Q: What does r²SCAN+D3(BJ) give for triclinic Br₃Cl₂HfIZr (P1) (remark: doubtful: the cells may differ in a second way, such as a distortion that only some of them made, so their differences needn't come from the stated change)?
A: The energy of mixing from HfZrI4Cl2 and HfZrBr4Cl2 in the C2 structure is -3.697 meV/atom.

Task: estimate the TM result for HfZrI2Br2Cl2 (C2) (remark: doubtful: it includes the strain energy of another functional's geometry).
Answer: energy of mixing from HfZrI4Cl2 and HfZrBr4Cl2 in the C2 structure 1.731 meV/atom